* amorphous In-Ga-Zn oxide (In:Ga:Zn = 2:1:1), O atom (bonded to 1 In, 1 Ga and 2 Zn; 3.67 Å from the defect) at an O vacancy holding one H (charge -1; as H on metal; the missing O was bonded to 1 Ga and 2 Zn; nearest metals Zn at 1.6 Å, Ga at 1.6 Å, Zn at 2.2 Å, Zn at 2.6 Å and In at 3.3 Å): r²SCAN (remark: not checked against measurements; a learned potential made the glass; the structure isn't a minimum in HSE06; it may ionize in a larger cell; metals trap two of the electrons, and in HSE06 such forms are almost never as stable as charge +1; without the cell's charged background, about 0.2 eV higher per unit of positive charge; with the core hole its sign may differ) ΔEB(O 1s, initial state) with respect to the pristine-film O average 0.04 eV, O 1s binding energy shift in the initial-state approximation, relative to the same atom without the defect -0.40 eV
* Y- and Nb-codoped o-Hf0.5Zr0.5O2 (Pca2₁), Y at 12.5% and Nb at 12.5% of the cation sublattice, stress-free, one quasi-random Hf12Zr12Y4Nb4O64 cell, lowest unconstrained path found for polarization reversal in 32 formula units: GGA-PBEsol (remark: not checked against measurements) activation barrier for ferroelectric switching 22.3 meV per formula unit
* scandium-doped wurtzite AlN (16.7% of cation sites), (0001) film at -3% biaxial strain, one quasi-random Al40Sc8N48 cell: r²SCAN+rVV10 (remark: not checked against measurements) open-circuit longitudinal sound velocity along the c axis 10.60 km/s
* dissociation of CH3CCH* into CH3CC* and H* on N-terminated ε-TaN(10-11): r²SCAN+rVV10//rev-vdW-DF2 (remark: the same calculation in rev-vdW-DF2 missed its lab check) activation energy from the adsorbed reactant 1.47 eV, saddle-point energy with respect to the gaseous reactant -2.41 eV
* hydrolytic cleavage of the silicon–oxygen bond of the SiO2 model compound Si(OH)2F-OSiH3 facilitated by aqueous H3PO4, 3 further explicit waters, etchant at 1 mol/L, associative path: PBE0-D3(BJ)/SMD//B3LYP-D4 (remark: this method missed its lab check) Gibbs free energy of the fourth transition state (Si-O bond cleavage) relative to the separated reactants at 25 °C 51.2 kJ/mol, ΔG of the product complex vs. separated reactants (25 °C) 17.7 kJ/mol
* single hydrogen adatom on the clean (001) face of tetragonal W2N isostructural with β-Mo2N: transition-state theory on RPBE with rev-vdW-DF2's prefactor (remark: the same calculation in r2SCAN+rVV10 missed its lab check on barriers; the surface is metastable, as it has a lower form) jump rate per path along the easiest diffusion direction at 25 °C 3.1e+06 s⁻¹, jump rate per path along the easiest diffusion direction at 100 °C 6.6e+07 s⁻¹, jump rate per path along the easiest diffusion direction at 250 °C 2.2e+09 s⁻¹, jump rate per path along the easiest diffusion direction at 400 °C 1.6e+10 s⁻¹
* SiF3 adsorbed on the Si/Ti termination of Ti5Si3(0001): RPBE//rev-vdW-DF2 (remark: the same calculation in rev-vdW-DF2 missed its lab check; its magnetic state may differ from rev-vdW-DF2's; the program warned about an electronic state) formation energy taking HF(g), SiH4(g) and H2(g) as reference states -4.41 eV
* amorphous InGaZnO4 (quenching rate = 270 K/ps) with one O atom replaced by N, at an O site originally bonded to Zn at 1.93 Å, In at 2.06 Å, In at 2.13 Å, Fermi level at the conduction band minimum, against ½N2 and ½O2: HSE (remark: a learned potential made the glass; not checked against measurements, and a related check on crystals missed; a single hole may be bound too weakly; one site in one model) E^f (q = 0) 4.64 eV
* ZB AlN containing 4.17% boron (cation basis), stress-free, one quasi-random Al46B2N48 cell: LDA (remark: not checked against measurements) lattice constant a 4.312 Å
* a 6-atom W cluster on bare β-Mo2N(001), lowest form found, unreacted with the surface: RPBE (remark: the same calculation in r2SCAN+rVV10 missed its lab check; rests on an intact structure that is metastable against reacting with the surface) energy released per atom when isolated adatoms aggregate into the cluster (positive if exothermic) 1.13 eV, ΔE for detaching one adatom to infinite separation on the surface 1.39 eV, formation energy per metal atom (reference: bulk metal) 1.82 eV, cluster binding energy per atom with respect to atoms in vacuum (> 0 if bound) 5.84 eV, energy required to break up into separate 4- and 2-atom clusters on the surface 2.23 eV, energy required to break up into separate 3- and 3-atom clusters on the surface 2.94 eV
* amorphous carbon-doped silicon oxide (SiCOH) with a methyl/Si molar ratio of unity (represented by Si22C22O33H66), reaction Si-CH3 + H2 → Si-H + CH4 of one molecule with one Si-CH3 bond, at one 1.84 Å bond picked as typical, with the attacked Si bonded to 3 O and 1 C, and the leaving C to 3 H and 1 Si at angles of 111°, 111° and 111° to the bond: transition-state theory on r²SCAN+rVV10 (remark: not checked against measurements; the glass is a bond-switching model; other bonds change too; may be several orders of magnitude too high; no tunnelling or back reaction) log10 of the rate constant in s⁻¹ from the pre-reaction complex at 25 °C -43.0, decadic logarithm of the rate in s⁻¹, normalised per bond, with the dissolved molecules in equilibrium with 1 bar of gas at 25 °C -44.8
* reaction Cu(CH3CH(CH2)CH3)* + H* → Cu* + CH3CH(CH3)CH3* on Al-terminated θ-CuAl2(001): harmonic transition-state theory on RPBE//rev-vdW-DF2 (remark: the surface itself rearranges) log10 of the backward rate constant in site⁻¹ s⁻¹ at 300 °C and unit coverages 2.8
* neutral Y atom interacting with a neutral Ag atom in vacuum, lowest electronic state found, relative to the separate atoms: scalar-relativistic ωB97M-V (remark: not checked against measurements) potential energy of interaction with the atoms 2.2 Å apart 0.217 eV, potential energy of interaction with the atoms 2.4 Å apart -0.853 eV
* gaseous W(N2), name: (dinitrogen)tungsten: binary-encounter-Bethe (BEB) theory on Hartree-Fock orbitals with an ωB97M-V threshold (remark: not checked against measurements; its ionization threshold is unsure; Hartree-Fock's electronic state may differ from DFT's; a ground state's spin is unsure) total ionization cross section at an incident electron energy of 8 eV 0.254 Å², total ionization cross section at an incident electron energy of 10 eV 0.959 Å², total ionization cross section at an incident electron energy of 12 eV 2.06 Å², total ionization cross section at an incident electron energy of 15 eV 3.42 Å², total ionization cross section at an incident electron energy of 20 eV 5.01 Å², total ionization cross section at an incident electron energy of 30 eV 7.10 Å²
* lone Ru adatom at an A step (square microfacet) of Ru(0001), with Al at every third step-edge site: GGA-PBEsol (remark: the same calculation in r2SCAN+rVV10 missed its lab check on barriers; the added element's arrangement is assumed) Ed on the upper terrace (hop mechanism) 0.795 eV, edge-diffusion activation barrier at the lower step edge (hop mechanism) 1.563 eV, downhill hopping barrier across the step, from the upper edge 1.068 eV, ES barrier for descent by hopping, E_saddle(step) − E_saddle(terrace) 0.489 eV, Ea for step descent by exchange (initial state at the upper step edge) 0.496 eV, step-edge (Ehrlich–Schwoebel) barrier for interlayer exchange, descent saddle minus terrace saddle -0.083 eV
* amorphous SiO2 with 4.1 OH per 100 Å² of surface, trichloro(cyclopentadienyl)hafnium adsorbed on a full inhibitor layer of acetic acid (bound by AcOH + OH* → C2H3O2* + H2O; 3.4 per nm²), 1.45 nm² cell: r²SCAN+rVV10 (remark: one patch of a glass that a learned potential made; the slab has a lower form) shortest distance from the molecule's Hf to an inhibitor's O 2.24 Å, z-position of the precursor Hf relative to the top heavy atom of the undisturbed layer 0.3 Å, Bader net charge of the adsorbate -0.03 e
* neutral N atom interacting with a neutral In atom in vacuum, lowest electronic state found, spin-unrestricted: scalar-relativistic Hartree-Fock (remark: unlike r2SCAN's) number of unpaired electrons (nα − nβ) at r = 1.5 Å 2
* clean Pt(111), one impact of a neutral 4 eV Xe atom, incident at 45° from the normal, on a line that passes 1.30 Å from Pt at the top and 0.93 Å from Pt at the top, slab at 0 K: r²SCAN molecular dynamics (remark: one trajectory, not a mean) kinetic energy of all atoms neither sputtered nor reflected at the end of the run (484 fs) 0.50 eV, increase in potential energy at the end of the 484 fs run 0.87 eV, energy transferred to the surrounding solid, modelled by damping, over the full 484 fs trajectory 0.47 eV
* the gas-phase dissociative ionization e⁻ + B(CH2Ph)Cl2 → BCl2 + CH2Ph⁺ + 2 e⁻: B2GP-PLYP-D3(BJ)//ωB97X-D3(BJ) (remark: not checked against measurements) thermodynamic energy threshold E_thr at 0 K 11.05 eV
* Nb,N-codoped monoclinic HfO2 (P21/c) with Nb on 12.5% of cation sites and N on 6.25% of anion sites, stress-free, one quasi-random Hf28Nb4O60N4 cell: r²SCAN+rVV10 beta angle of the monoclinic unit cell 99.4 degrees, crystal volume per cation-sublattice site 34.02 Å3
* neutral Na atom interacting with a neutral Bi atom in vacuum, lowest electronic state found, positive if the Bi end is positive: scalar-relativistic r²SCAN μ at 0.25 Å separation -3.68 D, μ at 0.3 Å separation -2.58 D, μ at 0.35 Å separation -0.89 D, μ at 0.4 Å separation 0.31 D, μ at 0.45 Å separation 1.40 D, μ at 0.5 Å separation 2.36 D
* clean (100) surface of TiN, tricarbonyl(trimethylenemethane)ruthenium adsorbed on a full inhibitor layer of butylphosphonic acid (bound by BuPO3H2 → PC4H10O3* + ½ H2; 5.6 per nm²), less one molecule per cell,, 1.78 nm² cell: transition-state theory on r²SCAN+rVV10 (remark: not checked against measurements; with estimated vibrations) log10 of the rate coefficient for molecular desorption in s⁻¹ at 150 °C 12.5
* parallel bilayer of PtS2 on H-MoTe2 in AbA BcA stacking, sites lettered from the bottom, anions in capitals, strained to a common lattice: rev-vdW-DF2 (remark: not checked against measurements) electrostatic potential of the top vacuum region relative to the bottom one -481.1 mV, interlayer shear mode (SM) frequency for rigid layers 21.6 cm-1, interlayer breathing mode frequency in the rigid-layer approximation 28.2 cm-1
* 4H-SiC, vacant C site adjacent to a substitutional Mg impurity at the Si site, on the hexagonal site of C and the quasi-cubic site of Si, net spin 0 μB at charge 0 and 1 μB at charge -1: DD-r²SCAN (remark: such values missed their lab check) PL FWHM (0 K, electron capture, initial charge 0) 0.36 eV, full width at half maximum of the emission band at 0 K for hole capture at charge -1 0.39 eV
* beta-Si3N4, substitutional P impurity at the Si site, net spin 1 μB at charge -2 and 0 μB at charge -3: r²SCAN (remark: it has rearranged away from the named sites; one charge is never the lowest (negative U); such energies were too low in their lab check) vertical optical ionization energy, electron to the conduction band, initial charge state -3 2.20 eV, vertical emission energy for radiative capture of a hole by the defect in charge state -3 2.79 eV
* near-interface N dangling bond back-bonded to three Ga for Si3N4 on polar GaN faces, 0.8 Å into the GaN from interface 2, the N face, (000-1), of GaN against Si3N4, total charge 0, reaction: N• + H2 → N-H + H: r²SCAN+rVV10 (remark: one path at one site in one model; the released atom ends up bonded, not free; the reactants have a lower arrangement; not checked against measurements) forward energy barrier 0.23 eV
* Sn on Ga's site with added H near the interface of amorphous SiO2 on amorphous InGaZnO4, 2.6 Å into the amorphous InGaZnO4 from interface 1: HISS (remark: one site in one model; not checked against measurements) binding energy with respect to atomic H (positive = exothermic binding) at EF = EV of amorphous InGaZnO4 5.69 eV, binding energy with respect to atomic H (positive = exothermic binding) at EF = EV + Eg/2 of amorphous InGaZnO4 3.92 eV, energy required to remove the H atom to a free atom, with the Fermi level at the CBM of amorphous InGaZnO4 2.14 eV
* cubic GaAs, substitutional Mn impurity at the Ga site, net spin 4 μB at charge 0 and 5 μB at charge -1: HSE (remark: depends on the cell's size) acceptor ionization energy (0/−) 0.13 eV, (0/−) charge transition level below the CBM 1.22 eV [lab value: GaAs (F-43m): defect level above the valence band = 110 meV (for Mn, acceptor, approximate), defect level above the valence band = 0.1 eV (for Mn, single acceptor (0/-))]
* pre-reactive complex for the silylation reaction RhCl(PF3)2 + Si2H6 → Rh(SiH3)(PF3)2 + SiH3Cl in the gas phase, singlet: r²SCAN-D4//ωB97X-D3(BJ) (remark: not checked against measurements) enthalpy change from the free reactants at 298 K -133.5 kJ/mol
* the gas-phase dissociation Si(SiH3)3⁻ → Si(SiH3)2 + SiH3⁻: ωB97M-V//ωB97X-D3(BJ) (remark: not checked against measurements) energy change on dissociation at 0 K 3.64 eV
* amorphous gallium zinc oxide with an atomic Ga:Zn ratio of 5:1, O atom (neighbours Ga at 1.82 Å (which has 4 O), Ga at 1.87 Å (4 O), Zn at 1.93 Å (4 O); 3.18 Å from the defect) at an O vacancy holding two H (charge 0; as two H on metals; the missing O was bonded to 3 Ga; nearest metals Ga at 1.6 Å, Ga at 2.0 Å, Ga at 2.1 Å, Ga at 3.5 Å and Ga at 3.5 Å): LAK ΔSCF on r²SCAN geometries (remark: not checked against measurements; a learned potential made the glass) XPS chemical shift ΔEb of the O 1s level relative to its mean in the defect-free film 0.58 eV
* (110) surface of molybdenum with a 2×1 superstructure of oxygen in threefold hollows at half-monolayer coverage, N atom (in H3N2; bonded to H and N, and to 2 Mo of the surface) of the adsorbed product of the step N2H4 → NHNH2* + H* (N2H4 dissociates at a bond to H), coverage 0.89 per nm²: r²SCAN ΔSCF on r²SCAN+rVV10 geometries (remark: the product may have lower forms) EB(N 1s) (EF = 0, calibrated to one experimental line) 399.19 eV